Within PET-OMat-S (machine-learned potential), Fe6CoPdNi2 [P4mm] (under uniaxial strain of +3% in the [100] direction, other dimensions fixed) is found to have an E_strained − E_unstrained of 6.620 meV per atom and a uniaxial normal stress (compression negative) of 5.734 GPa.

Within Tersoff (force field), GeSi2 [P-3m1] (+1% (0001) biaxial strain) is found to have an E_strained − E_unstrained of 2.631 meV per atom and a mean biaxial stress (tension positive) of 1.994 GPa.

Within PET-MAD-S 1.6 (machine-learned potential), FeB-type HfSi [Pnma] (-2% (001) biaxial strain) is found to have an E_strained − E_unstrained of 13.81 meV per atom and a mean biaxial stress (tension positive) of -6.831 GPa.

GaAl2PAs2 [P3m1] (+1.5% uniaxial strain along [0001], other dimensions held) was studied in GFN1-xTB (tight binding), where its E_strained − E_unstrained equals 1.876 meV per atom and its uniaxial normal stress (compression negative) equals 1.791 GPa.

Within MACE-MPA-0 (machine-learned potential), Mg2Mn3AlSe8 [R-3m] (+1% (11-20) biaxial strain) is found to have an E_strained − E_unstrained of 1.341 meV per atom and a mean biaxial stress (tension positive) of 0.927 GPa.

Within PBE+D3(BJ), PtSSe [C2/m] (-1.5% uniaxial strain along [001]) is found to have an E_strained − E_unstrained of 1.863 meV per atom and a uniaxial normal stress (compression negative) of -2.134 GPa.

MgZn2O3 [Cm] (+2% biaxial strain in the (010) plane, other dimensions held) was studied in MACE-MPA-0+D3(BJ) (machine-learned potential), where its E_strained − E_unstrained equals 8.476 meV per atom and its mean biaxial stress (tension positive) equals 5.387 GPa.

Within PET-OMAD-S (machine-learned potential), δ-TiN (+0.5% strain applied along the [111] axis) is found to have an E_strained − E_unstrained of 0.259 meV per atom and a uniaxial normal stress (compression negative) of 1.776 GPa.

InGa2N3 [P3m1] (+4.5% shear, axes [11-20] and [0001]) was studied in DFT-PBEsol, where its E_strained − E_unstrained equals 5.117 meV per atom and its σ_shear equals 2.865 GPa.

Within DFT-PBE, Ba2TiSnO6 [P4/mmm] (-2.4% strain applied along the [001] axis) is found to have an E_strained − E_unstrained of 5.958 meV per atom and a uniaxial normal stress (compression negative) of -5.763 GPa.

VP2O7 [P2_1/c] (-2.4% (001) biaxial strain, out-of-plane dimension fixed) was studied in PET-OMat-S (machine-learned potential), where its E_strained − E_unstrained equals 5.138 meV per atom and its mean biaxial stress (tension positive) equals -2.537 GPa.

Pb3Se2Te [P-3m1] (+1.5% (0001) biaxial strain) was studied in GFN1-xTB (tight binding), where its E_strained − E_unstrained equals 3.128 meV per atom and its mean biaxial stress (tension positive) equals 1.234 GPa.

Al3P2As [P3m1] (+0.75% (10-10) biaxial strain) was studied in DFT-PBEsol, where its E_strained − E_unstrained equals 1.125 meV per atom and its mean biaxial stress (tension positive) equals 1.176 GPa.

Within DFT-PBE, periclase (MgO) (+0.8% (111) biaxial strain) is found to have an E_strained − E_unstrained of 1.282 meV per atom and a mean biaxial stress (tension positive) of 2.949 GPa.

Within PET-MAD-S 1.6+D3(BJ) (machine-learned potential), SnGe2 [P-6m2] (+1% (0001) biaxial strain) is found to have an E_strained − E_unstrained of 1.913 meV per atom and a mean biaxial stress (tension positive) of 1.145 GPa.

GeSi2O6 [C222] (-0.8% strain applied along the [001] axis) was studied in DFT-PBE, where its E_strained − E_unstrained equals 0.246 meV per atom and its uniaxial normal stress (compression negative) equals -0.619 GPa.

Within SevenNet-l3i5 (machine-learned potential), IrMn [P4/mmm] (+2.4% (001) biaxial strain, out-of-plane dimension fixed) is found to have an E_strained − E_unstrained of 20.65 meV per atom and a mean biaxial stress (tension positive) of 8.553 GPa.

A 2D slab of ordered WS1.5Se0.5 (+3% uniaxial strain along the shortest lattice vector, other dimensions fixed) was studied in Stillinger-Weber (force field), where its E_strained − E_unstrained equals 9.872 meV per atom and its uniaxial stress (tension positive) equals 3.545 N/m.

Within DFT (LDA), SnGe2SiO8 [Cmmm] (-0.5% strain applied along the [100] axis) is found to have an E_strained − E_unstrained of 0.333 meV per atom and a uniaxial normal stress (compression negative) of -2.241 GPa.

TaNb4N5 [P-6m2] (+2.4% biaxial strain in the (11-20) plane, other dimensions held) was studied in MACE-MPA-0 (machine-learned potential), where its E_strained − E_unstrained equals 34.69 meV per atom and its mean biaxial stress (tension positive) equals 19.68 GPa.

B2 TiZn [Pm-3m] (+1.6% biaxial strain in the (001) plane) was studied in DFT-PBE, where its E_strained − E_unstrained equals 2.280 meV per atom and its mean biaxial stress (tension positive) equals 1.626 GPa.

Within PET-MAD-S 1.6 (machine-learned potential), rock-salt InAs [Fm-3m] (-0.8% uniaxial strain along [110]) is found to have an E_strained − E_unstrained of 0.264 meV per atom and a uniaxial normal stress (compression negative) of -0.485 GPa.

Within DFT-PBEsol, LaTa3O9 [C2/m] (+1.6% strain applied along the [001] axis) is found to have an E_strained − E_unstrained of 1.968 meV per atom and a uniaxial normal stress (compression negative) of 2.973 GPa.

Within PET-OMAD-S (machine-learned potential), BiSn [Fm-3m] (under uniaxial strain of +2% in the [110] direction, other dimensions fixed) is found to have an E_strained − E_unstrained of 2.586 meV per atom and a uniaxial normal stress (compression negative) of 1.307 GPa.

Within PET-MAD-S 1.6 (machine-learned potential), MgAgAs-type TiPtGe (+1% (111) biaxial strain) is found to have an E_strained − E_unstrained of 3.239 meV per atom and a mean biaxial stress (tension positive) of 2.864 GPa.

Ga4Br7 [R-3m] (+1.5% (0001) biaxial strain, out-of-plane dimension fixed) was studied in PET-MAD-S 1.6 (machine-learned potential), where its E_strained − E_unstrained equals 1.539 meV per atom and its mean biaxial stress (tension positive) equals 0.473 GPa.

Within MACE-MPA-0+D3(BJ) (machine-learned potential), trigonal Te [P3121] (+1% uniaxial strain along [1-100]) (remark: doubtful: it relaxed to a cell whose proportions differ from the given one's by over 8%) is found to have an E_strained − E_unstrained of 0.195 meV per atom and a uniaxial normal stress (compression negative) of 0.194 GPa.

Within GFN1-xTB (tight binding), hexagonal GaN (+2% (0001) biaxial strain) is found to have an E_strained − E_unstrained of 6.682 meV per atom and a mean biaxial stress (tension positive) of 3.985 GPa.

Within MACE-MPA-0 (machine-learned potential), InCuO [P2/c] (+4.5% uniaxial strain along [100]) (remark: doubtful: it relaxed to a cell whose proportions differ from the given one's by over 8%) is found to have an E_strained − E_unstrained of 2.306 meV per atom and a uniaxial normal stress (compression negative) of 0.873 GPa.

Within DFT (LDA), NbSn2S3Se3 [P3m1] (-4.5% biaxial strain in the (0001) plane, other dimensions held) (remark: doubtful: it includes the strain energy of another functional's geometry) is found to have an E_strained − E_unstrained of 35.89 meV per atom.

Within PET-OMAD-S (machine-learned potential), anti-NiAs-type NbN (-1% (10-10) biaxial strain) is found to have an E_strained − E_unstrained of 3.619 meV per atom and a mean biaxial stress (tension positive) of -5.602 GPa.

Within DFT-PBEsol, TlInS2-III (-1% (11-20) biaxial strain) is found to have an E_strained − E_unstrained of 1.603 meV per atom and a mean biaxial stress (tension positive) of -0.934 GPa.